HSE06 run on wurtzite GaN [P63mc], B on Ga's site next to Be on Ga's site, in its lowest form at each charge (remark: not checked against measurements) finished: lowest principal value of the elastic dipole (positive if it expands the crystal) (charge 0) = -23.0 eV, middle principal value of the elastic dipole (positive if it expands the crystal) (charge 0) = -22.8 eV, highest principal value of the elastic dipole (positive if it expands the crystal) (charge 0) = -14.2 eV
r2SCAN run on ferroelectric orthorhombic hafnium oxide, Sc–Ta defect pair (Sc_Hf–Ta_Hf), in its lowest form at each charge (remark: the supercell may bias an open shell's anisotropy; not checked against measurements) finished: lowest principal value of the elastic dipole (positive if it expands the crystal) (charge -1, Fermi level at the valence band top) = -3.4 eV, middle principal value of the elastic dipole (positive if it expands the crystal) (charge -1, Fermi level at the valence band top) = 0.8 eV, highest principal value of the elastic dipole (positive if it expands the crystal) (charge -1, Fermi level at the valence band top) = 2.4 eV
DD-r²SCAN run on diamond-cubic germanium [Fd-3m], Ga–vacancy pair (Ga_Ge–V_Ge), in its lowest form at each charge finished: lowest principal value of the elastic dipole (positive if it expands the crystal) (charge 0) = -9.7 eV, middle principal value of the elastic dipole (positive if it expands the crystal) (charge 0) = -4.9 eV, highest principal value of the elastic dipole (positive if it expands the crystal) (charge 0) = -1.5 eV
DD-r²SCAN run on beta-Ga2O3 [C2/m], Be on Ga's site next to a vacancy of O, in its lowest form at each charge (remark: not checked against measurements) finished: lowest principal value of the elastic dipole (positive if it expands the crystal) (charge -1, Fermi level at the valence band top) = -12.5 eV, middle principal value of the elastic dipole (positive if it expands the crystal) (charge -1, Fermi level at the valence band top) = -2.8 eV, highest principal value of the elastic dipole (positive if it expands the crystal) (charge -1, Fermi level at the valence band top) = 3.0 eV
PBEsol run on rutile SnO2 [P42/mnm], interstitial S, in the lowest form on its migration path (remark: a rival form or path lies close; not checked against measurements) finished: lowest principal value of the elastic dipole (positive if it expands the crystal) (charge +2, Fermi level at the valence band top) = 15.0 eV, middle principal value of the elastic dipole (positive if it expands the crystal) (charge +2, Fermi level at the valence band top) = 19.8 eV, highest principal value of the elastic dipole (positive if it expands the crystal) (charge +2, Fermi level at the valence band top) = 25.2 eV
DD-r²SCAN run on hexagonal lanthanum oxide, Ge–O defect pair (Ge_La–O_i), in its lowest form at each charge (remark: the supercell may bias an open shell's anisotropy; not checked against measurements) finished: lowest principal value of the elastic dipole (positive if it expands the crystal) (charge +2, Fermi level at the valence band top) = -5.2 eV, middle principal value of the elastic dipole (positive if it expands the crystal) (charge +2, Fermi level at the valence band top) = 0.8 eV, highest principal value of the elastic dipole (positive if it expands the crystal) (charge +2, Fermi level at the valence band top) = 13.0 eV
r2SCAN run on rhombohedral LaAlO3 [R-3c], interstitial In, in the lowest form on its migration path (remark: rough, as the host's stress is far from linear; depends on the cell's size; a rival form or path lies close; not checked against measurements) finished: lowest principal value of the elastic dipole (positive if it expands the crystal) (charge +1, Fermi level at the valence band top) = 33.0 eV, middle principal value of the elastic dipole (positive if it expands the crystal) (charge +1, Fermi level at the valence band top) = 34.4 eV, highest principal value of the elastic dipole (positive if it expands the crystal) (charge +1, Fermi level at the valence band top) = 51.8 eV
HSE06 run on wurtzite zinc oxide [P6_3mc], substitutional Ir on the Zn site (Ir_Zn), in its lowest form at each charge (remark: not checked against measurements) finished: lowest principal value of the elastic dipole (positive if it expands the crystal) (charge +3, Fermi level at the valence band top) = 11.8 eV, middle principal value of the elastic dipole (positive if it expands the crystal) (charge +3, Fermi level at the valence band top) = 18.6 eV, highest principal value of the elastic dipole (positive if it expands the crystal) (charge +3, Fermi level at the valence band top) = 18.6 eV
DD-r²SCAN run on 4H-silicon carbide, defect pair of substitutional vanadium on the Si site and the H interstitial, in its lowest form at each charge (remark: not checked against measurements) finished: lowest principal value of the elastic dipole (positive if it expands the crystal) (charge +2, Fermi level at the valence band top) = 2.7 eV, middle principal value of the elastic dipole (positive if it expands the crystal) (charge +2, Fermi level at the valence band top) = 13.2 eV, highest principal value of the elastic dipole (positive if it expands the crystal) (charge +2, Fermi level at the valence band top) = 13.2 eV
HSE06 run on zinc-blende indium phosphide [F-43m], Mg–H defect pair (Mg_In–H_i), in its lowest form at each charge finished: lowest principal value of the elastic dipole (positive if it expands the crystal) (charge 0) = 3.5 eV, middle principal value of the elastic dipole (positive if it expands the crystal) (charge 0) = 3.5 eV, highest principal value of the elastic dipole (positive if it expands the crystal) (charge 0) = 4.4 eV
RPBE run on W [Im-3m], Pt on W's site next to a vacancy of W, in the lowest form on its migration path (remark: the same calculation in PBEsol missed its lab check) finished: lowest principal value of the elastic dipole (positive if it expands the crystal) = -13.7 eV, middle principal value of the elastic dipole (positive if it expands the crystal) = -10.7 eV, highest principal value of the elastic dipole (positive if it expands the crystal) = -10.7 eV
DD-r²SCAN run on ZrSiO4 [I41/amd], F on O's site next to a vacancy of Zr, in its lowest form at each charge (remark: not checked against measurements) finished: lowest principal value of the elastic dipole (positive if it expands the crystal) (charge -1, Fermi level at the valence band top) = -2.3 eV, middle principal value of the elastic dipole (positive if it expands the crystal) (charge -1, Fermi level at the valence band top) = 8.6 eV, highest principal value of the elastic dipole (positive if it expands the crystal) (charge -1, Fermi level at the valence band top) = 15.2 eV
r2SCAN run on rutile germanium dioxide [P4_2/mnm], Al–As defect pair (Al_Ge–As_Ge), in its lowest form at each charge (remark: not checked against measurements) finished: lowest principal value of the elastic dipole (positive if it expands the crystal) (charge 0) = -4.0 eV, middle principal value of the elastic dipole (positive if it expands the crystal) (charge 0) = -2.8 eV, highest principal value of the elastic dipole (positive if it expands the crystal) (charge 0) = -1.4 eV
DD-r²SCAN run on wurtzite aluminum nitride [P6_3mc], B–Y defect pair (B_Al–Y_Al), in its lowest form at each charge (remark: not checked against measurements) finished: lowest principal value of the elastic dipole (positive if it expands the crystal) (charge -1, Fermi level at the valence band top) = -3.0 eV, middle principal value of the elastic dipole (positive if it expands the crystal) (charge -1, Fermi level at the valence band top) = 11.4 eV, highest principal value of the elastic dipole (positive if it expands the crystal) (charge -1, Fermi level at the valence band top) = 31.1 eV
r2SCAN run on CuAu-type InGaAs2, substitutional Re on the Ga site (Re_Ga), an ordered alloy, in its lowest form at each charge (remark: not checked against measurements) finished: lowest principal value of the elastic dipole (positive if it expands the crystal) (charge +1, Fermi level at the valence band top) = -1.0 eV, middle principal value of the elastic dipole (positive if it expands the crystal) (charge +1, Fermi level at the valence band top) = 1.1 eV, highest principal value of the elastic dipole (positive if it expands the crystal) (charge +1, Fermi level at the valence band top) = 1.1 eV
HSE06 run on corundum (alumina), Y–H defect pair (Y_Al–H_i), in its lowest form at each charge (remark: not checked against measurements) finished: lowest principal value of the elastic dipole (positive if it expands the crystal) (charge +1, Fermi level at the valence band top) = 22.7 eV, middle principal value of the elastic dipole (positive if it expands the crystal) (charge +1, Fermi level at the valence band top) = 24.9 eV, highest principal value of the elastic dipole (positive if it expands the crystal) (charge +1, Fermi level at the valence band top) = 29.7 eV
DD-r²SCAN run on calcium fluoride [Fm-3m], La–F defect pair (La_Ca–F_i), in its lowest form at each charge (remark: not checked against measurements) finished: lowest principal value of the elastic dipole (positive if it expands the crystal) (charge 0) = 7.6 eV, middle principal value of the elastic dipole (positive if it expands the crystal) (charge 0) = 8.7 eV, highest principal value of the elastic dipole (positive if it expands the crystal) (charge 0) = 8.7 eV
DD-r²SCAN run on diamond cubic Si [Fd-3m], In on Si's site next to Zn on Si's site, in its lowest form at each charge finished: lowest principal value of the elastic dipole (positive if it expands the crystal) (charge -1, Fermi level at the valence band top) = -2.3 eV, middle principal value of the elastic dipole (positive if it expands the crystal) (charge -1, Fermi level at the valence band top) = 13.3 eV, highest principal value of the elastic dipole (positive if it expands the crystal) (charge -1, Fermi level at the valence band top) = 13.3 eV
r2SCAN run on alpha-quartz SiO2 [P3221], Hf on Si's site next to S on O's site, in its lowest form at each charge (remark: the supercell may bias an open shell's anisotropy; not checked against measurements) finished: lowest principal value of the elastic dipole (positive if it expands the crystal) (charge +1, Fermi level at the valence band top) = -1.0 eV, middle principal value of the elastic dipole (positive if it expands the crystal) (charge +1, Fermi level at the valence band top) = 4.4 eV, highest principal value of the elastic dipole (positive if it expands the crystal) (charge +1, Fermi level at the valence band top) = 14.5 eV
r2SCAN run on B2 ruthenium aluminide [Pm-3m], substitutional S on the Ru site (S_Ru) (remark: not checked against measurements) finished: lowest principal value of the elastic dipole (positive if it expands the crystal) = 5.8 eV, middle principal value of the elastic dipole (positive if it expands the crystal) = 5.8 eV, highest principal value of the elastic dipole (positive if it expands the crystal) = 10.3 eV
r2SCAN run on cubic yttrium oxide [Ia-3], Ca–Ca defect pair (Ca_Y–Ca_Y), in its lowest form at each charge (remark: not checked against measurements) finished: lowest principal value of the elastic dipole (positive if it expands the crystal) (charge 0) = 0.0 eV, middle principal value of the elastic dipole (positive if it expands the crystal) (charge 0) = 8.8 eV, highest principal value of the elastic dipole (positive if it expands the crystal) (charge 0) = 10.8 eV
HSE06 run on baddeleyite (zirconia), F–Y defect pair (F_O–Y_Zr), in its lowest form at each charge (remark: the supercell may bias an open shell's anisotropy; unreliable, as a carrier is only weakly bound; not checked against measurements) finished: lowest principal value of the elastic dipole (positive if it expands the crystal) (charge -1, Fermi level at the valence band top) = 7.3 eV, middle principal value of the elastic dipole (positive if it expands the crystal) (charge -1, Fermi level at the valence band top) = 8.8 eV, highest principal value of the elastic dipole (positive if it expands the crystal) (charge -1, Fermi level at the valence band top) = 13.5 eV
HSE06 run on HZO [Pc], F–Y defect pair (F_O–Y_Zr), an ordered alloy, in its lowest form at each charge (remark: not checked against measurements) finished: lowest principal value of the elastic dipole (positive if it expands the crystal) (charge 0) = 5.7 eV, middle principal value of the elastic dipole (positive if it expands the crystal) (charge 0) = 8.1 eV, highest principal value of the elastic dipole (positive if it expands the crystal) (charge 0) = 12.0 eV
r2SCAN run on beta-silicon nitride, Ti–H defect pair (Ti_Si–H_i), in its lowest form at each charge (remark: the supercell may bias an open shell's anisotropy; not checked against measurements) finished: lowest principal value of the elastic dipole (positive if it expands the crystal) (charge 0) = 8.3 eV, middle principal value of the elastic dipole (positive if it expands the crystal) (charge 0) = 20.0 eV, highest principal value of the elastic dipole (positive if it expands the crystal) (charge 0) = 21.3 eV
r2SCAN run on cuprite cuprous oxide, Na–Zn defect pair (Na_Cu–Zn_Cu), in its lowest form at each charge (remark: not checked against measurements) finished: lowest principal value of the elastic dipole (positive if it expands the crystal) (charge +1, Fermi level at the valence band top) = 6.4 eV, middle principal value of the elastic dipole (positive if it expands the crystal) (charge +1, Fermi level at the valence band top) = 7.4 eV, highest principal value of the elastic dipole (positive if it expands the crystal) (charge +1, Fermi level at the valence band top) = 8.7 eV
HSE06 run on zinc-blende CdTe [F-43m], interstitial Cu, in the lowest form on its migration path (remark: a rival form or path lies close; not checked against measurements) finished: lowest principal value of the elastic dipole (positive if it expands the crystal) (charge +1, Fermi level at the valence band top) = 2.8 eV, middle principal value of the elastic dipole (positive if it expands the crystal) (charge +1, Fermi level at the valence band top) = 2.8 eV, highest principal value of the elastic dipole (positive if it expands the crystal) (charge +1, Fermi level at the valence band top) = 4.6 eV
r2SCAN run on MgO [Fm-3m], N on O's site next to N on O's site, in its lowest form at each charge (remark: the supercell may bias an open shell's anisotropy; not checked against measurements) finished: lowest principal value of the elastic dipole (positive if it expands the crystal) (charge +2, Fermi level at the valence band top) = 6.6 eV, middle principal value of the elastic dipole (positive if it expands the crystal) (charge +2, Fermi level at the valence band top) = 12.3 eV, highest principal value of the elastic dipole (positive if it expands the crystal) (charge +2, Fermi level at the valence band top) = 27.0 eV
HSE06 run on zinc-blende GaAs [F-43m], As on Ga's site next to B on Ga's site, in its lowest form at each charge finished: lowest principal value of the elastic dipole (positive if it expands the crystal) (charge +1, Fermi level at the valence band top) = -9.3 eV, middle principal value of the elastic dipole (positive if it expands the crystal) (charge +1, Fermi level at the valence band top) = -7.9 eV, highest principal value of the elastic dipole (positive if it expands the crystal) (charge +1, Fermi level at the valence band top) = -2.8 eV
HSE06 run on cubic zinc sulfide, substitutional Ag on the Zn site (Ag_Zn), in its lowest form at each charge (remark: not checked against measurements) finished: lowest principal value of the elastic dipole (positive if it expands the crystal) (charge +1, Fermi level at the valence band top) = 1.8 eV, middle principal value of the elastic dipole (positive if it expands the crystal) (charge +1, Fermi level at the valence band top) = 2.5 eV, highest principal value of the elastic dipole (positive if it expands the crystal) (charge +1, Fermi level at the valence band top) = 7.0 eV
HSE06 run on 3C-gallium phosphide, S–H defect pair (S_P–H_i), in its lowest form at each charge (remark: not checked against measurements) finished: lowest principal value of the elastic dipole (positive if it expands the crystal) (charge 0) = 2.6 eV, middle principal value of the elastic dipole (positive if it expands the crystal) (charge 0) = 2.6 eV, highest principal value of the elastic dipole (positive if it expands the crystal) (charge 0) = 5.0 eV
RPBE run on theta-tantalum nitride [P-6m2], Zr–vacancy defect pair (Zr_Ta–V_Ta), in the lowest form on its migration path (remark: a rival form or path lies close; not checked against measurements) finished: lowest principal value of the elastic dipole (positive if it expands the crystal) = -15.6 eV, middle principal value of the elastic dipole (positive if it expands the crystal) = 1.8 eV, highest principal value of the elastic dipole (positive if it expands the crystal) = 7.1 eV